Computed values

PdAu$_2$Al$_6$ (space group #12), neutral V$_{\mathrm{Au}}$, 45 atoms/cell / optB88-vdW / DOS near E$_F$ (about ±0.4 eV) 0.333 states/eV per atom